Computed values

MgAg₂AsS₄ (space group #82), Cd substitutional on Ag (site 2 of 2), 1/8 substitution
functional: mBEEF
DOS near EF (about ±0.4 eV): 0.209 states/eV per atom